interstitial O near the interface of amorphous Al2O3 on amorphous InGaZnO4, 3.9 Å into the amorphous InGaZnO4 from interface 1, bonded to 1 Ga + 2 O at charge +2, bonded to 1 Ga + 2 In at charge -2, Fermi level at the VBM of amorphous InGaZnO4, against O2 molecules by HSE06 (remark: one site in one model; its depth differs with its charge; not checked against measurements) => formation energy of the defect with charge q = +2 -1.01 eV, formation energy of the defect with charge q = +1 -0.31 eV
SiH₂N(CH₃)₂ adsorbed on the Mo(110) surface by RPBE//rev-vdW-DF2 (remark: the same calculation in rev-vdW-DF2 missed its lab check) => formation energy ΔE_f with respect to gaseous CH₄, NH₃, SiH₄ and H₂ 0.67 eV
Mo(H2O)(NH) adsorbed on Mo/N-terminated β-Mo2N(001) by r2SCAN+rVV10//rev-vdW-DF2 (remark: the same calculation in rev-vdW-DF2 missed its lab check) => E_f (vs. Mo(s), NH₃(g), H₂O(g), H₂(g)) -0.05 eV
N on O's site in amorphous Ga2O3, at an O site originally bonded to Ga at 1.86 Å, Ga at 1.89 Å, Ga at 1.96 Å, Fermi level at the conduction band minimum, against ½N2 and ½O2 by DD-PBE0 (remark: a learned potential made the glass; not checked against measurements, and a related check on crystals missed; one site in one model) => formation energy at charge +1 7.04 eV, formation energy at charge -1 2.38 eV
H adatom on Ir(111) precovered with 1.9 CH₂CHCH₂ per nm², 1.03 nm² surface supercell by RPBE//rev-vdW-DF2 (remark: the same calculation in rev-vdW-DF2 missed its lab check on clean surfaces) => reaction energy of formation from gaseous H₂ -0.31 eV, ΔΔE_ads vs. clean surface (positive = weaker binding) 0.06 eV
SiN on Si-terminated tetragonal WSi₂(112) by rev-vdW-DF2 (remark: this method missed its lab check; the surface itself rearranges) => energy of formation from NH₃(g), SiH₄(g) and H₂(g) -0.32 eV
interstitial H in amorphous In-Ga-Zn oxide (In:Ga:Zn = 1:3:6), mean over 6 sites with 1 In + 2 Zn around the hydroxyl's O, Fermi level at the conduction band minimum, against ½H2 by HSE06 (remark: a learned potential made the glass; not checked against measurements) => formation energy at charge +1 -0.49 eV
cyclo-C(CH₃)CH₂CH₂CH₂CH₂ adsorbed on Rh(111) by optB88-vdW//rev-vdW-DF2 (remark: the same calculation in rev-vdW-DF2 missed its lab check; some starts fell apart, so it may be short-lived) => formation energy (reference species: CH₄(g), H₂(g)) 3.80 eV
O vacancy in the vicinity of the a-InGaZnO₄/a-HfO₂ interface, a-InGaZnO₄ side, 5.2 Å from interface 2, local coordination 1 Ga + 2 In, Fermi level at the valence band maximum of a-InGaZnO₄, O₂ molecule reference by HISS (remark: one site in one model; includes a wider rearrangement of the stack; not converged with the cell's size; not checked against measurements) => formation energy of the defect with charge q = +1 1.39 eV
extra H2O (molecular or dissociated to form two hydroxyls) in amorphous InGaZnO₄, at a site beside a void where it rests at charge 0 as two hydroxyls, with O bonded to Ga at 1.83 Å, Zn at 1.92 Å, and O bonded to Ga at 1.91 Å, In at 2.11 Å, Fermi level at the conduction band minimum, against water vapour by r2SCAN (remark: a learned potential made the glass; not checked against measurements, and a related check on crystals missed; without dispersion; one site in one model; includes a lasting rearrangement of the glass) => formation energy at charge 0 -1.50 eV
SiHN(C(CH₃)(NCH₃))(CH₃) adsorbate on the Co(0001) slab by RPBE//rev-vdW-DF2 (remark: the same calculation in rev-vdW-DF2 missed its lab check) => formation energy ΔE_f with respect to gaseous CH₄, NH₃, SiH₄ and H₂ 4.92 eV
interstitial N₂ in amorphous In-Zn-O (In:Zn = 1:1), site: beside a void, form at q = 0: N₂ molecule, metal bonds: In at 2.41 Å on the first N, none on the second N, E_C − E_F = 0 eV, reference: N₂(g) by HSE06 (relaxed in HSE06) (remark: a learned potential made the glass; not checked against measurements; without dispersion; one site in one model) => formation energy at charge 0 1.53 eV
O vacancy in the vicinity of the a-InGaZn₄O₇/a-Al₂O₃ interface, layer: amorphous InGaZn₄O₇, distance from interface 2: 6.7 Å, bonded atoms: 1 Ga + 1 In + 1 Zn, Fermi level: VBM of a-InGaZn₄O₇, reference: O₂ molecules by r2SCAN (remark: one site in one model; not checked against measurements) => formation energy of the defect with charge q = +1 3.38 eV, formation energy of the defect with charge q = 0 4.02 eV
interstitial F in amorphous In-Ga-Zn oxide (In:Ga:Zn = 2:1:1), at a site where it rests at charge -1 as a fluoride ion, with F bonded to Zn at 1.96 Å, Zn at 2.03 Å, Fermi level at the conduction band minimum, against ½F2 by HSE06 (remark: a learned potential made the glass; not checked against measurements; one site in one model) => formation energy at charge -1 -2.99 eV
interface-adjacent H interstitial in the Al₂O₃/GaN(0001) heterostructure, 3.5 Å into the GaN from interface 2, the N face, (000-1), of GaN against Al2O3, bonded to 1 N at charge +1, bonded to 3 Ga at charge -1, Fermi level at the VBM of GaN, against H2 molecules by HSE06 (remark: one site in one model; its depth differs with its charge; not checked against measurements) => formation energy of the defect with charge q = +1 -1.34 eV, formation energy of the defect with charge q = -1 4.68 eV
Co(CH₂CHCH₂)_ad on the CoSi(100) facet terminated by both Co and Si and already bearing SiCl at a surface density of 8.5 nm⁻², 1.17 nm² surface supercell by RPBE//rev-vdW-DF2 (remark: the same calculation in rev-vdW-DF2 missed its lab check on clean surfaces; the search may have missed a lower arrangement of the layer) => formation energy, ΔE_form, using solid Co, CH₄ gas and H₂ gas as references 5.14 eV, ΔΔE_ads vs. clean surface (positive = weaker binding) 1.80 eV
oxygen interstitial (O_i) in amorphous In-Zn oxide with In:Zn = 1:5, at a site where it rests at charge 0 as a peroxide ion, with O bonded to Zn at 2.05 Å, In at 2.39 Å, and O bonded to Zn at 2.03 Å, Zn at 2.22 Å, Fermi level at the conduction band minimum, against ½O2 by HSE06 (remark: a learned potential made the glass; not checked against measurements, and a related check on crystals missed; a single hole may be bound too weakly; one site in one model) => formation energy at charge -1 0.56 eV
N(CH₃)₂ on the Si-terminated (110) surface of Mo₅Si₃ by optB88-vdW//rev-vdW-DF2 (remark: the same calculation in rev-vdW-DF2 missed its lab check) => energy of formation from CH₄(g), NH₃(g) and H₂(g) 0.48 eV
oxygen interstitial (O_i) in amorphous In-Zn oxide with In:Zn = 5:1, site that forms a peroxide in charge state 0, with O–In bond lengths of 2.16 and 2.24 Å for one O and 2.16 and 2.28 Å for the other, E_F at the CBM, referenced to ½O₂ by HSE06 (remark: a learned potential made the glass; not checked against measurements, and a related check on crystals missed; one site in one model; includes a lasting rearrangement of the glass) => formation energy at charge -2 -0.07 eV
O_i in a-In-Ga-Zn-O (In:Ga:Zn = 10:1:1), peroxide-type site, coordination in charge state 0: O_a (Zn 2.00 Å, In 2.14 Å), O_b (In 2.17 Å, In 2.41 Å), Fermi level: CBM, reference: ½O₂ by HSE06 (remark: a learned potential made the glass; not checked against measurements, and a related check on crystals missed; one site in one model) => formation energy at charge 0 0.73 eV, formation energy at charge -2 -0.43 eV
an interstitial N2 molecule in amorphous In-Zn oxide (In:Zn = 1:3), at a site beside a void where it rests at charge 0 as an N2 molecule, with N bonded to no metal, and N bonded to no metal, Fermi level at the conduction band minimum, against N2 gas by HSE06 (relaxed in HSE06) (remark: a learned potential made the glass; not checked against measurements; without dispersion; one site in one model) => formation energy at charge 0 1.99 eV
Al(CH3)Cp adsorbed on Al-terminated Al3Ti(110) by r2SCAN+rVV10//rev-vdW-DF2 (remark: the same calculation in rev-vdW-DF2 missed its lab check) => formation energy, ΔE_form, using solid Al, CH₄ gas and H₂ gas as references 5.98 eV
atomic Si adsorbed on Si-terminated tetragonal MoSi2(112) precovered with 14.5 O per nm², 1.24 nm² surface supercell by RPBE//rev-vdW-DF2 (remark: the same calculation in rev-vdW-DF2 missed its lab check on clean surfaces; the surface itself rearranges; the layer rearranges into a higher form than its reference, and a lower one may exist; the layer has a lower arrangement that the search missed; may include a further rebuilding of the surface) => formation energy (reference species: SiH₄(g), H₂(g)) 2.33 eV, ΔΔE_ads vs. clean surface (positive = weaker binding) 2.31 eV
RuO(CH₂CHCH₂) adsorbed on the Ru(0001) surface by r2SCAN+rVV10//rev-vdW-DF2 (remark: the same calculation in rev-vdW-DF2 missed its lab check) => E_f (vs. Ru(s), CH₄(g), H₂O(g), H₂(g)) 2.78 eV
adsorbed NH₂N on Hf/N-terminated HfN(100) by rev-vdW-DF2 (remark: this method missed its lab check) => formation energy (reference species: NH₃(g), H₂(g)) 1.06 eV
AlH(N(CH3)3) adsorbed on Al-terminated θ-CuAl2(001) by rev-vdW-DF2 (remark: this method missed its lab check) => E_f (vs. Al(s), CH₄(g), NH₃(g), H₂(g)) 1.64 eV
TaBr₂ on the Al-terminated (110) surface of Al₃Ta by r2SCAN+rVV10//rev-vdW-DF2 (remark: the same calculation in rev-vdW-DF2 missed its lab check) => formation energy, ΔE_form, using solid Ta, HBr gas and H₂ gas as references -2.50 eV
Rh(CH3C(O)CC(CH3)O)(acac)2 adsorbed on Al/Rh-terminated RhAl(110), acac: acetylacetonate by optB88-vdW//rev-vdW-DF2 (remark: the same calculation in rev-vdW-DF2 missed its lab check; the surface itself rearranges; close to its periodic image, so may depend on the cell's size) => E_f (vs. Rh(s), CH₄(g), H₂O(g), H₂(g)) 12.85 eV
TiHF₃ adsorbed at the Al-terminated γ-TiAl(110) surface by rev-vdW-DF2 (remark: this method missed its lab check) => formation energy, ΔE_form, using solid Ti, HF gas and H₂ gas as references -6.53 eV
N_O in amorphous In-Ga-Zn-O (In:Ga:Zn = 3:1:1), on the oxygen site formerly bound to gallium at 1.86 Å, zinc at 2.06 Å and indium at 2.34 and 2.48 Å, Fermi energy at the conduction band edge, with respect to ½N₂ and ½O₂ by HSE06 (remark: a learned potential made the glass; not checked against measurements, and a related check on crystals missed; a single hole may be bound too weakly; one site in one model) => formation energy at charge 0 4.65 eV
N on O's site in amorphous In-Ga oxide (In:Ga = 1:5), at an O site originally bonded to Ga at 1.87 Å, Ga at 1.94 Å, In at 2.16 Å, Fermi level at the conduction band minimum, against ½N2 and ½O2 by HSE06 (relaxed in HSE06) (remark: a learned potential made the glass; not checked against measurements, and a related check on crystals missed; one site in one model; includes a lasting rearrangement of the glass) => formation energy at charge +1 5.80 eV
adsorbed CH₃N on Al/Sc-terminated Al₃Sc(111) by RPBE//rev-vdW-DF2 (remark: the same calculation in rev-vdW-DF2 missed its lab check) => energy of formation from CH₄(g), NH₃(g) and H₂(g) 0.54 eV